Computed values

Formula  System  Theory  Remark  Harmonic wavenumber [cm-1]
α-cristobalite SiO2(101) slab bearing 4.9 single silanols (≡Si-OH) per square nanometer of surface  band of the C-C stretch of CH3 bonded to C (one mode per cell) at the reacting site after the step O-MoCl4* + AlEt3 → O-MoEtCl3* + AlEt2Cl (earlier: MoCl5 binds at O-H and loses Cl as HCl), supercell cross-section 1.6 nm²  r2SCAN+rVV10  such values missed their lab check in r2SCAN+rVV10; the product may have lower forms  991